* Nb_i in amorphous TiB2, optimized from starting points in the largest free-volume pockets, avg. over sites: r²SCAN (remark: this method missed its lab check; a learned potential made the glass; the glass settled further at some sites; single hops understate the barrier to diffusion) lowest single-hop migration barrier 2.75 eV
* a-SiBCN containing 8 at.% H (Si28B24N54C8H10 cell), reaction B-C + CH3OH → B-OCH3 + H-C of one molecule with one B-C bond, for one typical 1.6 Å bond joining the target B (neighbors: 2 N, 1 C) to the leaving C (neighbors: 2 B, 2 Si, angles to this bond 92°, 118° and 121°): r²SCAN+rVV10 (remark: the glass is a bond-switching model; other bonds change too; this glass's gap and easiest reactions may be those of defects) ZPE(pre-reaction complex) − ZPE(free molecule) − ZPE(empty glass) 0.09 eV
* CH3CNHCH3* → CH3CNHCH2* + H* on Co/Si-terminated CoSi2(110): harmonic transition-state theory on r²SCAN+rVV10//rev-vdW-DF2 (remark: the same calculation in rev-vdW-DF2 missed its lab check on barriers) log10 of the forward rate coefficient in s⁻¹ at 200 °C 4.2, log10 of the forward rate coefficient in s⁻¹ at 300 °C 5.7, log10 of the forward rate coefficient in s⁻¹ at 400 °C 6.8, 300 °C reverse rate constant per site at unit coverages, log10(k/s⁻¹) 3.1
* Si2CN4 [Aea2], point defect Ta_{Si}: HSE06 (remark: the carriers may be the host's own; a charge may not be stable; a further charge may be stable; this method missed its lab check) lowest stable defect charge state -2 e
* freestanding Hf0.5Zr0.5O2 membrane with (101) faces and 8 cation layers, derived from the polar oIII polymorph (Pca2_1), polar along c, Hf and Zr ordered in alternate layers, after adsorption of 1 NH3 on each face of the 37 Å² cell: r²SCAN+rVV10 (remark: not checked against measurements; it may have no barrier to the lower form; only metastable) average bond length in cation layer 1 from the positive polar surface 2.098 angstrom, average bond length in cation layer 2 from the positive polar surface 2.121 angstrom, average bond length in cation layer 3 from the positive polar surface 2.132 angstrom, average bond length in cation layer 4 from the positive polar surface 2.126 angstrom, average bond length in cation layer 5 from the positive polar surface 2.124 angstrom, average bond length in cation layer 6 from the positive polar surface 2.131 angstrom
* bare AlN(10-10) slab, etch step COF2(g) → COF (on 1 Al and 1 N) + F (on 1 Al), with the surface's Al-N formed, and Al-N parted (COF2 breaking its C-F bond), 0.93 nm² surface cell: r²SCAN+rVV10 (remark: crowded by its periodic images; charges from the smooth valence density) combined Bader charge of the atoms originally in the gas phase, with the products still adsorbed -0.68 e
* amorphous InGaZnO4 (cooled at 3 K/ps), O atom (bonded to 1 In and 2 Ga; to 2 Ga and 1 Zn without the defect; 2.04 Å from the defect) at an O vacancy (charge +2; the missing O was bonded to 2 Ga and 2 Zn; nearest metals Ga at 2.1 Å, Zn at 2.2 Å, Zn at 2.3 Å, Ga at 2.4 Å and In at 3.4 Å): HSE06 on r²SCAN geometries (remark: such values missed their lab check; a learned potential made the glass; the sign means little, as η is near 1) ¹⁷O quadrupole coupling C_Q (eQV_zz/h) 4.15 MHz
* SiO2 (amorphous, free surface OH: 1.4 nm⁻²), etch step (*O)3Si(OH) + HF(g) + H2O(g) → (*O)2SiF(OH) + *OH + H2O(g) (HF breaking the Si-O back bond, with H2O as the proton's relay), scission of the 1.66 Å bond at the Si with starting Si-O bonds of 1.62, 1.64, 1.64 and 1.66 Å, in-plane cell area 1.45 nm²: r²SCAN+rVV10 (remark: one patch of a glass that a learned potential made; one site of one small amorphous model; the surface is metastable, as it has a lower form) Δμ⊥ per cell (outward positive, post-step minus pre-step surface, any gas product gone) 0.27 e Å
* second intermediate in the aqueous cleavage of the Si-Si bond of Si(SiH3)(OH)2-SiH3 (a cluster model of silicon) by HF, 6 further explicit waters, etchant at 1 mol/L, associative path; at this point: with the bond broken and a new group on the center: B3LYP-D4/C-PCM silicon–silicon separation along the bond to the leaving group 4.140 angstrom, d(Si–F) of the new bond 1.625 angstrom, angle between the newly formed bond and the leaving-group bond 132 deg
* interstitial Ta atom in amorphous hydrogenated silicon nitride, a-SiN:H, containing 20 at.% H, cell average, taking the minimum-energy configuration from each cell: r²SCAN+rVV10 on r²SCAN geometries (remark: not checked against measurements; the glass is a bond-switching model; the guest binds to a flaw of the glass in some cells) (+4/+2) transition level above the valence band 0.53 eV
* MnCl2(10-14) surface, reaction Mn* + 2 Cl* + 2 NMe3(g) → Mn vacancy + MnCl2(NMe3)2(g) at a top Mn atom (originally bonded to 5 Cl), 1.58 nm² surface cell: rev-vdW-DF2//r²SCAN+rVV10 (remark: not checked against measurements) overall ΔE per removed atom 0.23 eV
* otherwise H-covered Ge(001) with a (2×1) reconstruction, reaction SiH2Cl2(g) → SiHCl2* + H* (dissociative adsorption; SiHCl2 goes to the Sn atom and H to the Ge atom) at the two atoms of one dimer (bare Ge and bare Sn), 2.56 nm² surface cell: HSE06-D3(BJ)//r²SCAN+rVV10 with a ωB97M-V cluster correction (remark: not checked against measurements; one fragment hasn't reached its own site; other bonds change too; the product isn't quite the equation's) reaction energy from separated reactants to product -0.63 eV
* β-Si3N4(0001) slab terminated by 6.0 NH2 and 6.0 NH per square nanometer of surface, N atom (in a molecule with no bond to the surface; bonded to 2 C and Si; accepting an H bond from N; one of 2 alike) of intact adsorbed SiH2(NEt2)2, θ = 0.67 nm⁻²: r²SCAN ΔSCF on r²SCAN+rVV10 geometries (remark: not checked against measurements) ΔBE(N 1s) relative to N bonded to 2 C and Si in vapor-phase SiH2(NEt2)2 -0.82 eV, initial-state part of the N 1s shift (relative to N bonded to 2 C and Si in gaseous SiH2(NEt2)2) 0.00 eV, final-state (screening) part of the N 1s shift (relative to N bonded to 2 C and Si in gaseous SiH2(NEt2)2) -0.82 eV
* gaseous AlOBr, name: bromooxoaluminium: binary-encounter-Bethe (BEB) theory on G0W0 levels//ωB97X-D3(BJ) (remark: this method missed its lab check) peak value of the total electron ionisation cross-section Q_ion 8.73 Å²
* the second transition state in the aqueous cleavage of the Si-O bond of SiF-O at a corner of the cube Si8O12, whose other corners bear H (a cluster model of SiO2) by H3PO4, 3 further explicit waters, etchant at 1 mol/L, associative path; at this point: Si-O breaks and 2 H transfers: B3LYP-D4/C-PCM Si-O bond distance (bond to the leaving group) 1.947 angstrom, imaginary-mode frequency νi (magnitude) 416 cm-1
* Mo3Al [Pm-3n], Ar_{i} migration: r²SCAN+rVV10 on rescaled r²SCAN geometries (remark: not checked against measurements) Em (3D diffusion, without ZPE) 0.38 eV, Em for 3D diffusion (incl. r2SCAN ZPE) 0.37 eV
* the gas-phase silylation TaH3Cp2 + SiH4 → TaH3(SiH3)Cp + CpH: ωB97M-V//ωB97X-D3(BJ) ratio of the Eckart tunneling-corrected to the uncorrected rate constant for the highest TS at 100 °C 1, ratio of the Eckart tunneling-corrected to the uncorrected rate constant for the highest TS at 200 °C 1, ratio of the Eckart tunneling-corrected to the uncorrected rate constant for the highest TS at 300 °C 1, ratio of the Eckart tunneling-corrected to the uncorrected rate constant for the highest TS at 400 °C 1
* silicon vacancy close to the Si(001)/Si2N2O interface, 0.9 Å into Si from interface 1, site bonded to 2 N and 2 Si: HISS (remark: one site in one model; shallow levels aren't counted; a nearby site is lower; a lower state of another sort isn't counted; includes a wider rearrangement of the stack; the carrier is trapped on other atoms nearby; its rebonding leaves an atom further out short of a bond) equilibrium charge state at EF = E_VBM of Si 2 e, thermodynamically stable charge state for EF at the Si CBM -1 e
* the gas-phase abstraction In(CH3)3 + O → In(CH2)(CH3)2 + OH: ωB97M-V//ωB97X-D3(BJ) ratio of the Eckart tunneling-corrected to the uncorrected rate constant for the highest TS at 100 °C 1, ratio of the Eckart tunneling-corrected to the uncorrected rate constant for the highest TS at 200 °C 1, ratio of the Eckart tunneling-corrected to the uncorrected rate constant for the highest TS at 300 °C 1, ratio of the Eckart tunneling-corrected to the uncorrected rate constant for the highest TS at 400 °C 1
* Mg_5 on clean Ge(100)-p(2×2) with buckled dimers, most stable horizontal arrangement: r²SCAN+rVV10 (remark: an atom lies within the surface; the flat form isn't level) minimum Mg-Mg interatomic distance in the cluster 3.02 angstrom, d_min(Ge_surf) 2.60 angstrom, net spin magnetisation of the cluster by Hirshfeld partitioning 0.0 Bohr magnetons, energy to detach the cluster from the support with its shape held frozen (positive if bound) 8.73 eV
* a-InZnO (In:Zn = 1:1), O atom (of a hydroxyl; neighbours Zn at 2.18 Å (which has 5 O), In at 2.24 Å (5 O), In at 2.25 Å (5 O); H at 0.986 Å; 0.99 Å from the defect) at interstitial H (charge +1; as a hydroxyl; nearest metals Zn at 2.3 Å, Zn at 2.3 Å, Zn at 2.6 Å, In at 2.6 Å and In at 2.8 Å): r²SCAN ΔSCF (remark: a learned potential made the glass; without the cell's charged background, about 0.2 eV higher per unit of positive charge) O 1s core-level binding energy shift relative to the O average in the defect-free film 1.20 eV
* gaseous Cu2(C9H19N2O)2 (C9H19N2O has SMILES CCOC(=NC(C)C)[N-]C(C)C), from the crystal with space group P21/c, 2 formula units per primitive cell: rev-vdW-DF2 lowest vibrational frequency in the harmonic approximation 10 cm-1
* ordered In0.5Al0.5P [P-4m2], point defect Cu_{i}: HSE06 minimum Cu–P interatomic distance in charge state +1 2.41 angstrom
* amorphous In2O3, O atom (bonded to 3 In at 2.06 to 2.14 Å) (the lower in coupling of 2 such), quenched structure 6, no defects: LAK on r²SCAN geometries (remark: such values missed their lab check; a learned potential made the glass) ¹⁷O quadrupole coupling C_Q (eQV_zz/h) 3.78 MHz